[SevenNet-l3i5 (machine-learned potential)] NiWTi2 (space group P4/mmm): Voigt–Reuss–Hill shear modulus = 43.97 GPa, VRH Young's modulus = 121.4 GPa, elastic constant C11 = 215.3 GPa, elastic constant C12 = 144.9 GPa, elastic constant C13 = 148.6 GPa, elastic constant C33 = 209.1 GPa
[DD-r2SCANH] CuMgCsSe2 (space group Cmme): theoretical direct gap Eg,dir = 4.051 eV
[r²SCAN] Sb2GeO5 (space group Cmc2_1): enthalpy of formation = -1.50 eV per atom
[HSE] CoIrF6 (space group R-3), at 3 GPa: net spin moment = 0.50 μ_B/atom